{"formula": "GeIn4STe6", "sg": "P-3m1", "xc": "r2SCAN meta-GGA", "remark": "doubtful: it includes the strain energy of another functional's geometry", "formation energy [eV/atom]": -0.3}
{"formula": "AlGaO2", "sg": "Cc", "xc": "r²SCAN+D3(BJ)-ATM", "highest zone-centre vibration of the computed cell [cm⁻¹]": 768.8, "energy of mixing from GaO and AlO in the Imm2 structure [meV/atom]": -54.95}
{"formula": "Ag3Cu", "sg": "Pm-3m, cubic", "xc": "rev-vdW-DF2", "formation energy [eV/atom]": 0.1}
{"formula": "ZrTaSeTe3", "sg": "P3m1, trigonal", "case": "+1% biaxial strain in the (0001) plane", "xc": "vdW-DF3-opt2", "density of states within about 0.2 eV of the Fermi level [states/eV per atom]": 0.533, "energy relative to the unstrained cell [meV/atom]": 1.475, "mean in-plane stress, positive in tension [GPa]": 1.000}
{"formula": "Ca2CoPt3", "sg": "C2/m, monoclinic", "xc": "TM", "calculated band gap [eV]": 0.0}
{"formula": "Cd4Hg2S3TeSe2", "sg": "Cm, monoclinic", "case": "-3.6% biaxial strain in the (001) plane, other dimensions held", "xc": "SevenNet-0 (machine-learned potential)", "energy relative to the unstrained cell [meV/atom]": 24.77, "mean in-plane stress, positive in tension [GPa]": -4.035}
{"formula": "δ-Pd2Al3", "case": "at 3 GPa", "xc": "r2SCAN meta-GGA", "density of states within about 0.2 eV of the Fermi level [states/eV per atom]": 0.211}
{"formula": "V6IrGe", "sg": "Pm-3", "xc": "HSE06 hybrid DFT", "bulk modulus [GPa]": 238}
{"formula": "ScHfN", "sg": "P-6m2", "xc": "HSE06 hybrid DFT", "lowest optical phonon at the zone centre (negative if imaginary) [cm⁻¹]": 52.35}
{"formula": "LuZrGe", "sg": "P4/nmm, tetragonal", "xc": "PET-OMAD-S (machine-learned potential)", "lowest optical phonon at the zone centre (negative if imaginary) [cm⁻¹]": 62.93}
{"formula": "CaSnO3", "sg": "R-3", "case": "-1% uniaxial strain along [11-20]", "xc": "r²SCAN+D3(BJ)-ATM", "energy relative to the unstrained cell [meV/atom]": 0.710, "uniaxial stress, positive in tension [GPa]": -1.692}
{"formula": "HOF", "sg": "P212121, orthorhombic", "xc": "HSE06+D3", "remark": "doubtful: two programs disagree under rVV10", "volume [Å³/atom]": 10}